Computed values

| Compound | Space group | Functional | Remark | Result |
|---|---|---|---|---|
| monoclinic K₃Ce₂ZrSe₆ | C2/m, no. 12 | r2SCAN+rVV10 | - | n(Se 4p) per atom summed over filled states 4.8; VBM-referenced center of mass of the occupied Se 4p partial DOS -3.41 eV |
| monoclinic Y₃Cu₄Al₇ | C2/m, no. 12 | r2SCAN | - | Y 4d PDOS at EF (states/eV/Y atom) 0.73; Cu 3d PDOS at EF (states/eV/Cu atom) 0.095; Al 3p PDOS at EF (states/eV/Al atom) 0.25 |
| YSc2 | Cmcm | r2SCAN | - | mean net atomic charge of Sc from Bader analysis -0.03 e |
| orthorhombic VW₄O₁₂ | Fmmm, no. 69 | r2SCAN+U | metallic, and in good metals electrons carry most of the heat | Pugh's ratio B/G 1.43; longitudinal sound velocity 6.48 km s⁻¹; sound velocity vT (shear mode) 3.90 km s⁻¹; Debye velocity 4.31 km s⁻¹; Debye temperature 557 K; theoretical minimum κL 1.5 W/(m K) |
| monoclinic SrNi₂Sn₂ | C2/m, no. 12 | r2SCAN | - | strontium electric field gradient (Vzz) -5.43 ×10²¹ V/m²; η of the EFG at Sr 0.14; Sr NQCC (absolute value) 40.0 MHz; highest nuclear quadrupole resonance frequency of strontium 6.66 MHz; nickel electric field gradient (Vzz) 1.73 ×10²¹ V/m²; η of the EFG at Ni 0.72 |
| monoclinic Sm₂Ta₂O₇Cl₂ | C2/m, no. 12 | r2SCAN | - | stiffness matrix element C46 2.7 GPa |
| monoclinic Li₄ThSe₄ | C2/m, no. 12 | r2SCAN shifted to the HSE06 gap | - | lowest photon energy with direct absorption coefficient α_dir ≥ 1 μm⁻¹ 2.96 eV; calculated optical absorption onset relative to Eg 0.15 eV; lowest photon energy with direct absorption coefficient α_dir ≥ 10 μm⁻¹ 3.73 eV; direct optical absorption coefficient α at λ = 589 nm 0.00 per μm; theoretical maximum power conversion efficiency of a 0.5 μm thick solar cell from direct absorption 4.7 % |
| orthorhombic Fe₅Pd₆Cu | Immm, no. 71 | r2SCAN | - | net magnetization 1.50 μB/atom |
| BaNiRh2 | R-3m | r2SCAN | - | net magnetization 0.00 μB/atom |
| monoclinic Ba₄GaBr₃ | P2/c, no. 13 | r2SCAN+rVV10 | - | n(Br 4p) per atom summed over filled states 5.8; centroid of the occupied Br 4p PDOS (EF = 0) -5.92 eV |
| monoclinic CuCdBr₄ | P2₁/c, no. 14 | r2SCAN+U+rVV10 | - | convex hull distance ΔE_hull 28 meV/atom; ρ_calc 5.18 g/cm^3 |
| tetragonal Ag₃Au₄Sn | I4/mmm, no. 139 | r2SCAN | - | density of electronic states at εF 0.25 per eV per atom |